Simulation summary

| compound | case | theory | remark | stable charge across the gap of 4H-SiC [e] |
|---|---|---|---|---|
| V_O centre in the near-interface region of the SiO2/4H-SiC(11-20) system | 4.4 Å into the amorphous SiO2 from interface 1, at a site bonded to 2 Si | HSE | one site in one model; shallow levels aren't counted | 0.00 |